Computed values

SrIrIn2 in Cmcm | DFT (r2SCAN) | formation enthalpy -0.53 eV atom⁻¹
HgY2O4 in #227 | r2SCANh | formation enthalpy -2.78 eV atom⁻¹
BiCuSe in Pmn21 | DFT (r2SCAN) | formation enthalpy -0.12 eV atom⁻¹
In3SnO6 in R-3 | hybrid DFT (HSE06) | formation enthalpy -1.48 eV atom⁻¹
In3Cd2Li3 in #71 | DFT (r2SCAN) | formation enthalpy -0.26 eV atom⁻¹
SnAuNa in #62 | DFT (r2SCAN) | formation enthalpy -0.39 eV atom⁻¹
ZnLuPO in #166 | DFT (r2SCAN) | formation enthalpy -2.02 eV atom⁻¹
Fe2Zn3 in I4/mmm | r2SCAN+rVV10 | formation enthalpy 0.02 eV atom⁻¹